## rhombohedral InAl2B2As5 in R3m, rhombohedral, (11-20) slab, 7.6 Å thick
r2SCAN meta-GGA results
ionization energy: 5.32 eV

## monoclinic AgSbS2 (silver antimony sulfide) in P2/c, monoclinic, (100) slab, 9.8 Å thick
DFT (PBEsol) results
ionization energy: 5.25 eV

## matlockite-type yttrium oxychloride, (100) slab, 5.8 Å thick
r2SCAN meta-GGA results
ionization energy: 6.25 eV

## hexagonal YbAgBi in P6_3mc, hexagonal, (11-20) slab, 9.6 Å thick
r2SCAN meta-GGA results
remark: 4f levels left out
ionization energy: 3.90 eV

## HfSiC2 in Pmc21, (010) surface, 6.2 Å film
r2SCAN meta-GGA results
ionization energy: 3.99 eV

## monoclinic lead selenate, (001) slab, 3.5 Å thick
DFT (PBEsol) results
ionization energy: 7.27 eV

## tetragonal Si7C in I-42m, tetragonal, (100) slab, 12.9 Å thick
TASK results
ionization energy: 4.75 eV

## monoclinic BaAg2SiSe2Te2 in C2, monoclinic, (100) slab, 3.7 Å thick
HISS results
ionization energy: 6.07 eV

## trigonal CsMoTeO6 in P312, trigonal, (11-20) slab, 10.7 Å thick
DFT (PBEsol) results
ionization energy: 7.18 eV

## orthorhombic ordered AlP0.2As0.2Sb0.6 in Imm2, orthorhombic, (010) slab, 8.4 Å thick
DFT (PBEsol) results
ionization energy: 4.85 eV

## BaInAlTe4 in P4/nbm, (100) surface, 12.8 Å film
DFT (PBEsol) results
ionization energy: 5.39 eV

## HgZnSSe in Pm, (010) surface, 14.1 Å film
DFT (PBEsol) results
ionization energy: 5.52 eV

## rhombohedral ordered AlAs0.4Sb0.6 in R3m, rhombohedral, (11-20) slab, 8.4 Å thick
HSE06 hybrid DFT results
ionization energy: 5.45 eV

## monoclinic MgBe2Te3 in Cc, monoclinic, (010) slab, 6.3 Å thick
r2SCAN+D3(BJ) results
ionization energy: 5.49 eV

## Cd2HgSeTe2 in Cm, (010) surface, 9.0 Å film
MS2 results
ionization energy: 5.39 eV

## Ga4AlAs4Sb in R3m, (11-20) surface, 8.1 Å film
DFT (PBEsol) results
ionization energy: 4.93 eV

## RbNa4I5 in C2/m, (010) surface, 6.9 Å film
DFT (PBEsol) results
ionization energy: 5.29 eV

## Zr3S2Se4, two-dimensional structure
mBEEF results
ionization energy: 6.39 eV

## rhombohedral ordered Cd0.6Zn0.4S0.2Se0.8 in R3m, rhombohedral, (11-20) slab, 4.1 Å thick
DFT (PBEsol) results
ionization energy: 5.81 eV

## CrAlSe3 in Cmc21, sheet, 2 layers
r2SCAN+rVV10 results
ionization energy: 6.08 eV

## orthorhombic GaAlSe3 in Cmc2_1, orthorhombic, two-dimensional structure, 2 layers thick
HISS+SOC results
ionization energy: 6.91 eV

## orthorhombic GaSBr in Pmn2_1, orthorhombic, two-dimensional structure, 3 layers thick
TASK results
ionization energy: 7.11 eV

## GeTe2 in C2/c, (001) surface, 11.5 Å film
r2SCAN meta-GGA results
ionization energy: 5.57 eV

## monoclinic Pb2HgO2Cl2 in C2/m, monoclinic, (010) slab, 9.7 Å thick
r2SCAN meta-GGA results
ionization energy: 5.96 eV